DFT (PBEsol) run on Co (space group #225), mode I cleavage on (111), cut between atomic planes 2.00 Å apart finished: largest site magnetic moment with the two halves pulled rigidly apart by 0.15 Å = 1.70 μB, largest site magnetic moment with the two halves pulled rigidly apart by 0.3 Å = 1.72 μB, largest site magnetic moment with the two halves pulled rigidly apart by 0.45 Å = 1.75 μB, largest site magnetic moment with the two halves pulled rigidly apart by 0.55 Å = 1.76 μB, largest site magnetic moment with the two halves pulled rigidly apart by 0.6 Å = 1.76 μB, largest site magnetic moment with the two halves pulled rigidly apart by 0.8 Å = 1.77 μB
PBEsol on rescaled r²SCAN geometries run on Ru (space group #194), freestanding 0.62-nm-diameter nanowire oriented along the [2-1-10] direction, 6 atoms per repeat (remark: functionals differ widely on its moments) finished: maximum atomic magnetic moment = 0.21 μB, minimum local magnetic moment (negative if antiparallel to the largest) = -0.05 μB, sum of local magnetic moments per 6-atom cell = 0.87 μB
DFT (r2SCAN) run on Co1 Si1 (space group #198), freestanding 1.1-nm-thick (100)-oriented thin film, 20 atomic layers, both faces Co/Si-terminated and cut 0.87 Å above the next Co/Si layer, with 5.2 H atoms/nm² adsorbed in an ordered layer on the top face (remark: magnetic here, unlike the bulk, perhaps spuriously; functionals differ widely on its moments) finished: maximum atomic magnetic moment = 1.15 μB, minimum local magnetic moment (negative if antiparallel to the largest) = -0.30 μB, sum of local magnetic moments per 21-atom cell = 3.44 μB
DFT (PBEsol) run on Al1 Co1 (space group #221), freestanding 0.2-nm-thick (110)-oriented thin film, 1 atomic layer finished: maximum atomic magnetic moment = 1.17 μB, minimum local magnetic moment (negative if antiparallel to the largest) = -0.04 μB, sum of local magnetic moments per 2-atom cell = 1.13 μB